At the r2SCAN level, WC in P-6m2 (WC-type structure, under a constant hydrostatic pressure of 8 GPa, in shear on (0001) along [1-100], other stresses relaxed, stress and strain counted from the hydrostatic state) shows a strain enthalpy ΔH at shear strain γ = 15.7% of 232.6 meV atom⁻¹, a strain enthalpy ΔH at shear strain γ = 17.5% of 277.1 meV atom⁻¹ and a strain enthalpy ΔH at shear strain γ = 21% of 355.9 meV atom⁻¹.
According to r2SCAN, substitutional Bi on the Zn site in ordered Mg0.5Zn0.5O in Pmc2_1 (atomically ordered alloy) has a nearest-neighbor Bi-O distance (charge state +3) of 2.03 Å, a Bi dopant offset from the lattice site at q = +3 of 0.27 Å, a nearest-neighbor Bi-O distance (charge state +2) of 2.12 Å and a Bi dopant offset from the lattice site at q = +2 of 0.08 Å.